Computed values

With rev-vdW-DF2//r²SCAN+rVV10, we obtain for the reaction SiMe3(NHSiMe3) → Si2C5H16N* + CH3* (SiMe3(NHSiMe3) = hexamethyldisilazane) on clean (0001) surface of ruthenium (lateral cell area: 1.01 nm²) (remark: not checked against measurements) a reaction energy with the products still adsorbed and the surface annealed, referenced to the separated reactants of -2.14 eV.
With rev-vdW-DF2, we obtain for the elementary step OH* → H* + O* over the silicon-terminated (10-11) facet of hexagonal MoSi2 (remark: not checked against measurements) a ΔE_rxn (species adsorbed separately) of -0.31 eV.
Calculations on *Ni(CH2CHCH2)2 → *Ni(CH2CHCH2)(CH2CHCH) + *H on NiSi2(111) (Si-terminated) with r²SCAN+rVV10//rev-vdW-DF2 (remark: this method puts whole depositions too far uphill) yield a ΔE_rxn (species adsorbed separately) of -0.01 eV.
Calculations on the reaction Si-O + HF → Si-F + H-O of one molecule with one Si-O bond in phosphosilicate glass with one P to eight Si (modelled as Si32P4O74) (at one 1.6 Å bond picked as typical, with the attacked Si bonded to 4 O, and the leaving O to 2 Si at an angle of 156° to the bond) with PBE0-D3(BJ) on r²SCAN+rVV10 geometries (remark: the same calculation in r2SCAN+rVV10 missed its lab check on reaction energies; the glass is a bond-switching model) yield a reaction energy ΔE referenced to the isolated molecule and the bare glass, negative if favorable of 0.23 eV.